| Formula | Case | Functional | Remark | Result |
|---|---|---|---|---|
| Ag in place of one Si atom in the top plane of the Si-terminated C49-TiSi2(021) surface | axes a < c < b | RPBE on rescaled rev-vdW-DF2 geometries | the same calculation in rev-vdW-DF2 missed its lab check on pure metals; the real surface would probably be partly covered by its own adatoms | substitution energy (Ag taken from solid Ag, Si returned to solid Si) 0.30 eV; segregation energy (from the like site 5.4 Å deep, negative if this site is favored) -1.37 eV |
| single C_Al defect 2.9 Å beneath the Al-terminated NiAl(100) surface | - | BEEF-vdW on rescaled rev-vdW-DF2 geometries | the same calculation in rev-vdW-DF2 missed its lab check on pure metals; the clean slab may be magnetic; metastable, as a structure with a displaced host atom lies lower | substitution energy (C taken from gaseous CH4 minus 2 H2, Al returned to solid Al) 5.11 eV |
| In_Mo defect 5.2 Å below the Mo(111) surface | - | r2SCAN+rVV10 on rescaled rev-vdW-DF2 geometries | the same calculation in rev-vdW-DF2 missed its lab check on pure metals | substitution energy (In taken from gaseous InH3 minus 3/2 H2, Mo returned to solid Mo) -0.68 eV |
| Co in place of one N atom 4.3 Å below the TiN(100) surface | - | BEEF-vdW on rescaled rev-vdW-DF2 geometries | the same calculation in rev-vdW-DF2 missed its lab check on pure metals; a lower state may have been missed; a lower magnetic state may have been missed | substitution energy (Co taken from ferromagnetic solid Co, N returned to gaseous NH3 minus 3/2 H2) 4.66 eV |
| stepped Rh(211) with one Rh atom at a depth of 2.2 Å replaced by Pd | - | RPBE on rescaled rev-vdW-DF2 geometries | the same calculation in rev-vdW-DF2 missed its lab check on pure metals | substitution energy (Pd taken from solid Pd, Rh returned to solid Rh) 0.27 eV; segregation energy (from the like site 4.5 Å deep, negative if this site is favored) -0.04 eV |
| Ni/Si-terminated NiSi(010) with one Si atom 1.6 Å below the surface replaced by Sn | axes b < a < c | rev-vdW-DF2 | this method missed its lab check on pure metals; metastable, as a structure with a displaced host atom lies lower | substitution energy (Sn taken from solid α-Sn, Si returned to solid Si) 1.29 eV; segregation energy (from the like site 5.0 Å deep, negative if this site is favored) -0.01 eV |
| substitutional Si replacing a single Ti atom 0.4 Å below the TiSi(210) surface with mixed Si/Ti termination | axes b < c < a | r2SCAN+rVV10 on rescaled rev-vdW-DF2 geometries | the same calculation in rev-vdW-DF2 missed its lab check on pure metals | substitution energy (Si taken from solid Si, Ti returned to solid Ti) 2.30 eV; segregation energy (from the like site 5.1 Å deep, negative if this site is favored) -2.01 eV |